| crystal | functional | film–substrate separation [Å] |
|---|---|---|
| Cu(111) on TiO2(101) (rutile structure) | r2SCAN+rVV10 | 1.90 |
| CaMoO₄(001)/Co(0001) interface | r2SCAN+rVV10 | 1.58 |
| Ta₂O₅(100)/Pt(111) interface | r2SCAN+rVV10 | 2.13 |
| Nb₂O₅(110)/CuPd(110) interface | r2SCAN+rVV10 | 2.00 |
| YAlO₃(100)/Au(111) interface | r2SCAN+rVV10 | 2.25 |
| La₂SiO₅(1̄01)/Zn(0001) interface | r2SCAN+rVV10 | 2.30 |
| La₂SiO₅(1̄01)/Pd(111) interface | r2SCAN+rVV10 | 1.97 |
| LiTaO₃(112̄0)/Au(001) interface | r2SCAN+rVV10 | 2.01 |
| SnO(001)/Mo(110) interface | r2SCAN+rVV10 | 2.40 |
| KBr(001)/TiAl(101) interface | r2SCAN+rVV10 | 3.02 |
| BaO(001)/Tl(0001) interface | r2SCAN+rVV10 | 3.18 |
| SrF₂(111)/Y(0001) interface | r2SCAN+rVV10 | 2.37 |
| ZrO2-terminated BaZrO₃(001)/TiN(001) interface | r2SCAN+rVV10 | 2.23 |
| rutile-structured GeO₂(110)/Pb(111) interface | r2SCAN+rVV10 | 2.44 |
| Pt(111) on YTaO4(−111) (M′-fergusonite structure) | r2SCAN+rVV10 | 2.05 |
| ZrSiO₄(100)/Pt(111) interface | r2SCAN+rVV10 | 2.00 |
| HfGeO₄(001)/Ag(001) interface | r2SCAN+rVV10 | 2.31 |
| MgTiO₃(0001)/Cu(111) interface | r2SCAN+rVV10 | 2.28 |
| Ta₂O₅(100)/Rh(001) interface | r2SCAN+rVV10 | 1.66 |
| baddeleyite-structured HfO₂(111)/Pb(001) interface | r2SCAN+rVV10 | 2.67 |
| Pd(111) on HfSiO4(100) (zircon structure) | r2SCAN+rVV10 | 1.94 |
| Rh(001) on ZnTiO3(0001) (ilmenite structure) | r2SCAN+rVV10 | 1.92 |
| α-cristobalite-structured SiO₂(101)/Rh(111) interface | r2SCAN+rVV10 | 2.26 |
| RuAl(110) on LaAlO3(10−10) (rhombohedral perovskite structure) | r2SCAN+rVV10 | 1.53 |
| Al-terminated LiAlO₂(101)/Nb(110) interface | r2SCAN+rVV10 | 1.79 |
| Ru(0001) on ZnGa2O4(001) (spinel structure) | r2SCAN+rVV10 | 1.84 |
| Ag(001) on GeO2(0001) (quartz structure) | r2SCAN+rVV10 | 2.68 |
| LiYF₄(112)/Al₃Sc(111) interface | r2SCAN+rVV10 | 1.96 |
| Pt(001) on HfO2(001) (tetragonal zirconia structure) | r2SCAN+rVV10 | 1.84 |
| GaPO₄(011̄2)/Cu(001) interface | r2SCAN+rVV10 | 1.54 |
| Au(111) on HfSiO4(101) (zircon structure) | r2SCAN+rVV10 | 2.55 |
| Li₂CO₃(001)/Co(0001) interface | r2SCAN+rVV10 | 2.67 |